r²SCAN with HSE06 band edges run on ordered Ge0.25Si0.75 (space group P-4m2, #115), Fe_Ge center, chemically ordered alloy (remark: less sure for a partly filled d or f shell; this method missed its lab check) finished: (0/-) thermodynamic transition level above the valence band edge = 0.70 eV, (0/-) thermodynamic transition level below the conduction band edge = 0.23 eV
r2SCAN run on ferroelectric orthorhombic HfO2, Mg_Hf-H_i, charge-state-specific ground-state geometry (remark: the pair may not be bound; not checked against measurements) finished: (-/3-) thermodynamic transition level above the valence band edge = 3.68 eV, pressure dependence of the (-1/-3) level above EV, d(ET − EV)/dP = 15 meV/GPa, pressure coefficient of EC − ε(-1/-3) = -4 meV/GPa
r2SCAN run on 4H-SiC (space group P63mc, #186), Be_Si center, at a hexagonal (h) Si lattice site, total spin moment 1 μB in the -1 charge state and 0 μB in the -2 charge state (remark: this method missed its lab check) finished: (-/2-) thermodynamic transition level above the valence band edge = 0.82 eV, (-/2-) thermodynamic transition level below the conduction band edge = 1.79 eV [measured: SiC (phase not stated): defect level above the valence band 0.62 eV (for Be, acceptor, second of two levels, thermal activation energy at low concentration)]
rev-vdW-DF2 run on S adatom on freestanding monolayer 1T-HfS2 (remark: one charge is never the lowest in HSE06 (negative U); such values missed their lab check) finished: (2+/+) thermodynamic transition level above the valence band edge = -0.28 eV, (2+/+) thermodynamic transition level below the conduction band edge = 1.50 eV, (+2/+1) charge transition level relative to the vacuum level = -6.80 eV, (+/0) thermodynamic transition level above the valence band edge = -0.40 eV, (+/0) thermodynamic transition level below the conduction band edge = 1.63 eV, (+1/0) charge transition level relative to the vacuum level = -6.92 eV
r²SCAN with HSE06 band edges run on ZrSiO4 (space group I41/amd), interstitial W (remark: a lower state may be missing; spin-orbit coupling matters here, and is left out; less sure for a partly filled d or f shell; the host's gap may be too narrow) finished: (2+/+) thermodynamic transition level above the valence band edge = 4.09 eV, (2+/+) thermodynamic transition level below the conduction band edge = 2.36 eV, (+/0) thermodynamic transition level above the valence band edge = 4.99 eV, (+/0) thermodynamic transition level below the conduction band edge = 1.46 eV
HISS run on beta-Ga2O3 (space group C2/m, #12), As_O center, O site, CN = 3 (Ga), d_avg = 1.91 Å, M = 1 μB (q = +2), 0 μB (q = +1), metastable at q = +1 (remark: one charge is never the lowest (negative U); this method missed its lab check) finished: (2+/+) thermodynamic transition level above the valence band edge = 2.79 eV, (2+/+) thermodynamic transition level below the conduction band edge = 2.60 eV
DD-RSH-CAM run on α-quartz SiO2, Pd_i center (remark: a lower state may be missing; less sure for a partly filled d or f shell; a charge may not be stable; the host's gap may be too wide; this method missed its lab check) finished: (0/-) thermodynamic transition level above the valence band edge = 9.32 eV, (0/-) thermodynamic transition level below the conduction band edge = 1.60 eV, (-/2-) thermodynamic transition level above the valence band edge = 9.48 eV, (-/2-) thermodynamic transition level below the conduction band edge = 1.44 eV
HSE06 run on beta-Si3N4 (space group P63/m, #176), Er_Si center (remark: the host's gap may be too narrow; not checked against measurements; 4f levels left out) finished: (0/-) thermodynamic transition level above the valence band edge = 0.62 eV, (0/-) thermodynamic transition level below the conduction band edge = 5.14 eV
PBEsol on r²SCAN geometries run on excess In atom in a SiC:H dielectric with 42% H, energetically preferred site of each cell, arithmetic mean over cells (remark: not checked against measurements; the glass is a bond-switching model) finished: (+/0) thermodynamic transition level above the valence band edge = 1.45 eV
DD-RSH-CAM run on GaInZnO4 (space group R3m, #160), Nb_Ga center (remark: less sure for a partly filled d or f shell; the host's gap may be too wide) finished: (2+/+) thermodynamic transition level above the valence band edge = 4.13 eV, (2+/+) thermodynamic transition level below the conduction band edge = 0.33 eV
r²SCAN+rVV10 on r²SCAN geometries run on an extra La atom in amorphous Ga2O3, mean over cells' lowest sites (remark: not checked against measurements; a learned potential made the glass; a charge between them is left out, as it didn't stay on the guest) finished: (3+/+) thermodynamic transition level above the valence band edge = 2.14 eV
rev-vdW-DF2 run on Rh on W's site in free-standing monolayer 2H-WSe2 (remark: such values missed their lab check) finished: (0/-) thermodynamic transition level above the valence band edge = 1.05 eV, (0/-) thermodynamic transition level below the conduction band edge = 0.54 eV, (0/-1) charge transition level relative to the vacuum level = -4.26 eV, (-/2-) thermodynamic transition level above the valence band edge = 2.12 eV, (-/2-) thermodynamic transition level below the conduction band edge = -0.52 eV, (-1/-2) charge transition level relative to the vacuum level = -3.19 eV
HSE06 run on zinc-blende GeSi (space group F-43m), Mg on Si's site (remark: may be too deep) finished: (0/-) thermodynamic transition level above the valence band edge = 0.44 eV, (0/-) thermodynamic transition level below the conduction band edge = 0.65 eV, (-/2-) thermodynamic transition level above the valence band edge = 0.69 eV, (-/2-) thermodynamic transition level below the conduction band edge = 0.40 eV
DD-r²SCAN run on α-Al2O3, V_Al-H_i, charge-state-specific ground-state geometry (remark: the spin is unsure; not checked against measurements) finished: (0/-) thermodynamic transition level above the valence band edge = 2.46 eV, pressure dependence of the (0/-1) level above EV, d(ET − EV)/dP = 1 meV/GPa, pressure coefficient of EC − ε(0/-1) = 50 meV/GPa
r²SCAN with HSE06 band edges run on ordered Sc0.125Al0.875N (space group Cm, #8), Sb_Sc center, chemically ordered alloy (remark: the host's gap may be too narrow) finished: (0/-) thermodynamic transition level above the valence band edge = 4.87 eV, (0/-) thermodynamic transition level below the conduction band edge = 0.48 eV
HSE06 run on Al7BN8 (space group Cm, #8), C_N center, ordered alloy, substitution at a 2a site surrounded by 1 boron and 3 aluminum atoms, on average 1.83 Å away (remark: a charge may not be stable; the host's gap may be too narrow; not checked against measurements) finished: (+/0) thermodynamic transition level above the valence band edge = 1.42 eV, (+/0) thermodynamic transition level below the conduction band edge = 3.63 eV, (0/-) thermodynamic transition level above the valence band edge = 1.61 eV, (0/-) thermodynamic transition level below the conduction band edge = 3.44 eV
HSE06 run on ferroelectric LiNbO3 (space group R3c), As on Nb's site (remark: the host's gap is unsure) finished: (0/2-) thermodynamic transition level above the valence band edge = 3.60 eV, (0/2-) thermodynamic transition level below the conduction band edge = 1.63 eV
HSE06 run on W on an outer site of N in free-standing monolayer WSi2N4 (remark: such values missed their lab check) finished: (0/-) thermodynamic transition level above the valence band edge = 1.71 eV, (0/-) thermodynamic transition level below the conduction band edge = 0.92 eV, (0/-1) charge transition level relative to the vacuum level = -3.77 eV
HSE06 run on cubic perovskite TiSrO3, N_i center (remark: a lower state may be missing; the host's gap is unsure; this method missed its lab check) finished: (3+/2+) thermodynamic transition level above the valence band edge = 1.32 eV, (3+/2+) thermodynamic transition level below the conduction band edge = 2.01 eV, (0/-) thermodynamic transition level above the valence band edge = 2.18 eV, (0/-) thermodynamic transition level below the conduction band edge = 1.15 eV
HSE06 run on periclase (MgO), P_O center, total spin moment of 0 μB in the +3 charge state and 1 μB in the +2 charge state (remark: it has rearranged away from the named sites; one charge is never the lowest (negative U)) finished: (3+/2+) thermodynamic transition level above the valence band edge = 2.48 eV, (3+/2+) thermodynamic transition level below the conduction band edge = 4.06 eV
r²SCAN+rVV10 run on K adsorbed on free-standing single-layer InSe (remark: depends on the cell's size; such values missed their lab check) finished: (0/-) thermodynamic transition level above the valence band edge = 2.67 eV, (0/-) thermodynamic transition level below the conduction band edge = -0.60 eV, (0/-1) charge transition level relative to the vacuum level = -3.60 eV
HSE06 run on diamond cubic Si, Zn_Si-V_Si, charge-state-specific ground-state geometry (remark: the spin is unsure) finished: (-/2-) thermodynamic transition level above the valence band edge = 0.96 eV
HSE06 run on hexagonal La2O3 (space group P-3m1, #164), F_O-V_La, charge-state-specific ground-state geometry (remark: one charge would lose its carrier to a band; not checked against measurements) finished: (3-/4-) thermodynamic transition level above the valence band edge = 5.28 eV
rev-vdW-DF2 run on a vacancy of Se beside a vacancy of Se in free-standing monolayer PdSe2 (pentagonal) (remark: such values missed their lab check) finished: (+/0) thermodynamic transition level above the valence band edge = -0.02 eV, (+/0) thermodynamic transition level below the conduction band edge = 1.41 eV, (+1/0) charge transition level relative to the vacuum level = -5.62 eV, (0/-) thermodynamic transition level above the valence band edge = 1.19 eV, (0/-) thermodynamic transition level below the conduction band edge = 0.20 eV, (0/-1) charge transition level relative to the vacuum level = -4.40 eV
G0W0@r²SCAN + r²SCAN relaxation energies run on rutile MgF2 (space group P42/mnm, #136), O_i center (remark: a lower state may be missing; the guest may have taken a host atom's site; the host's gap may be too narrow; not converged with the cell's size; not checked against measurements) finished: (-/2-) thermodynamic transition level above the valence band edge = 8.03 eV
dielectric-dependent range-separated hybrid r²SCAN run on interstitial Se inside the layer in free-standing monolayer WSSe (Janus 2H) (remark: the same atoms are lower as another defect; such values missed their lab check) finished: (0/-) thermodynamic transition level above the valence band edge = 2.58 eV, (0/-) thermodynamic transition level below the conduction band edge = 0.18 eV, (0/-1) charge transition level relative to the vacuum level = -3.53 eV, (-/2-) thermodynamic transition level above the valence band edge = 2.84 eV, (-/2-) thermodynamic transition level below the conduction band edge = -0.07 eV, (-1/-2) charge transition level relative to the vacuum level = -3.28 eV
HSE06 run on vacancy of S in free-standing monolayer PdS2 (pentagonal) (remark: such values missed their lab check) finished: (+/0) thermodynamic transition level above the valence band edge = -0.22 eV, (+/0) thermodynamic transition level below the conduction band edge = 2.41 eV, (+1/0) charge transition level relative to the vacuum level = -6.43 eV, (0/-) thermodynamic transition level above the valence band edge = 2.04 eV, (0/-) thermodynamic transition level below the conduction band edge = 0.15 eV, (0/-1) charge transition level relative to the vacuum level = -4.16 eV
r²SCAN with HSE06 band edges run on wurtzite GaN, Ta_i center (remark: a lower state may be missing; spin-orbit coupling matters here, and is left out; less sure for a partly filled d or f shell; the host's gap may be too narrow; the guest may have taken a host atom's site) finished: (2+/+) thermodynamic transition level above the valence band edge = 2.89 eV, (2+/+) thermodynamic transition level below the conduction band edge = 0.33 eV
r²SCAN+rVV10 run on adjacent S vacancies in the same plane of free-standing monolayer 1T-SnS2 (remark: such values missed their lab check) finished: (2+/+) thermodynamic transition level above the valence band edge = 0.83 eV, (2+/+) thermodynamic transition level below the conduction band edge = 1.12 eV, (+2/+1) charge transition level relative to the vacuum level = -6.28 eV, (-/2-) thermodynamic transition level above the valence band edge = 2.54 eV, (-/2-) thermodynamic transition level below the conduction band edge = -0.59 eV, (-1/-2) charge transition level relative to the vacuum level = -4.57 eV
r²SCAN+rVV10 with HSE06 band edges run on cubic InP (space group F-43m, #216), Pd_In center (remark: less sure for a partly filled d or f shell; a charge may not be stable) finished: (-/2-) thermodynamic transition level above the valence band edge = 1.28 eV, (-/2-) thermodynamic transition level below the conduction band edge = 0.13 eV
DD-RSH-CAM run on WO3 (space group P21/c, #14), Ru_W center (remark: less sure for a partly filled d or f shell) finished: (+/0) thermodynamic transition level above the valence band edge = 1.45 eV, (+/0) thermodynamic transition level below the conduction band edge = 2.44 eV, (0/-) thermodynamic transition level above the valence band edge = 1.75 eV, (0/-) thermodynamic transition level below the conduction band edge = 2.14 eV, (-/2-) thermodynamic transition level above the valence band edge = 2.52 eV, (-/2-) thermodynamic transition level below the conduction band edge = 1.37 eV
r2SCAN run on sp²-bonded amorphous BN with a single Zn interstitial, energetically preferred site of each cell, arithmetic mean over cells (remark: not checked against measurements; the glass is a bond-switching model) finished: (2+/0) thermodynamic transition level above the valence band edge = 0.41 eV